Simulation summary

r2SCAN+rVV10 run on CuSbTe3 (P2_1/m) finished: imaginary part of the interband dielectric function at 0.5 eV = 39, imaginary part of the interband dielectric function at 0.75 eV = 28, imaginary part of the interband dielectric function at 1 eV = 26, imaginary part of the interband dielectric function at 1.25 eV = 20, imaginary part of the interband dielectric function at 1.5 eV = 19, imaginary part of the interband dielectric function at 2 eV = 21
r²SCAN run on Fe2Zr6N (P2_1/c) finished: DOS at the Fermi level = 0.69 per eV per atom
HSE06 run on GePO3F (P21/c) finished: theoretical band gap = 5.41 eV
r²SCAN run on AlCa2Ba (P4/mmm) finished: imaginary part of the interband dielectric function at 3 eV = 5.0, imaginary part of the interband dielectric function at 5 eV = 2.3
r2SCAN+rVV10 shifted to the HSE06 gap run on NpTl2LiSe4 (P2/m) finished: static refractive index n(0) = 3.72, high-frequency relative permittivity = 13.8, n(589 nm) = 2.91, optical birefringence (λ → ∞) = 1.114, Δn(589 nm) = 0.338, lowest photon energy with direct absorption coefficient α_dir ≥ 1 μm⁻¹ = 0.67 eV
r2SCAN+SOC run on Be2ZnTe3 (Cc) finished: spin-orbit splitting energy Δ0 of the valence band = 0.90 eV, VB spin splitting = 1 meV, linear-in-k valence-band spin-splitting parameter = 0.05 eV Å, conduction band spin-splitting energy = 1 meV
r²SCAN run on Pt3NiHf4 (Pm) finished: elastic stiffness C44 = 79.8 GPa, elastic stiffness C55 = 35.5 GPa, elastic stiffness C66 = 85.3 GPa, elastic stiffness C15 = -1.6 GPa, elastic stiffness C25 = 3.9 GPa, elastic stiffness C35 = -5.5 GPa
r2SCAN+U run on Ni3OF5 (P2_1) finished: average Bader charge of Ni = 1.52 e, average Bader charge of O = -0.78 e, average Bader charge of F = -0.75 e
r²SCAN run on Bi2MnTi6 (P-62m) finished: magnitude of the Mn spin magnetic moment with spin-orbit coupling = 2.41 Bohr magnetons
r²SCAN run on Ru2Zn3Sn2 (Pnma) finished: Ru-4d N(EF) per eV per Ru atom = 0.52, Zn-3d N(EF) per eV per Zn atom = 0.012, Sn-5s N(EF) per eV per Sn atom = 0.015, Sn-5p N(EF) per eV per Sn atom = 0.22
r2SCAN+rVV10 run on N2H8RuCl6 (Fm-3m) finished: DOS effective mass md* of the conduction band = 2.8 m_0, effective conduction band density of states (300 K) = 1.2e+20 cm⁻³, ΔE to next CB (same spin) = 0.00 eV, energy of the opposite-spin conduction band minimum above the CBM = 1.17 eV, hole effective mass = 4.4 m_0, hole DOS effective mass = 7.7 m_0
r²SCAN run on Tb4FeGa6Ge6 (Im-3m) finished: bulk modulus = 83 GPa